Simulation summary

According to r2SCAN molecular dynamics, one impact of a neutral 25 eV Ar atom on fluorinated monoclinic HfO2(-111), with 18.3 F per nm² (incident at 55° from the normal, on a line that passes 1.61 Å from F 1.2 Å above the top and 1.79 Å from F 0.3 Å above the top, slab at 0 K, depths below the host's highest atom, negative above it) (remark: one trajectory, not a mean) has a projectile nearest-neighbour distance after 36.9 fs of 1.89 Å, a projectile nearest-neighbour distance after 43.4 fs of 1.98 Å, a projectile nearest-neighbour distance after 53.5 fs of 1.66 Å, a projectile nearest-neighbour distance after 83.9 fs of 2.40 Å, a projectile nearest-neighbour distance after 113.8 fs of 2.63 Å and a projectile nearest-neighbour distance after 137.8 fs of 3.65 Å.
At the r2SCAN molecular dynamics level, one impact of a neutral 5 eV H atom on initially clean Si(100)-p(2×2) buckled-dimer surface with Cl at a coverage of 10.2 × 10¹⁴ cm⁻² (normal incidence at 0 K, aimed 0.1 Å off the highest Si, the path missing an Cl 1.0 Å above the top by 1.85 Å and a top-level Si by 0.10 Å, z measured downward from the host's highest atom, negative above it) (remark: one trajectory, not a mean) shows a projectile nearest-neighbour distance after 0.3 fs of 3.00 Å, a projectile nearest-neighbour distance after 2.3 fs of 2.53 Å, a projectile nearest-neighbour distance after 4.4 fs of 2.14 Å, a projectile nearest-neighbour distance after 6.6 fs of 1.51 Å, a projectile nearest-neighbour distance after 8.9 fs of 1.07 Å and a projectile nearest-neighbour distance after 10.6 fs of 1.30 Å.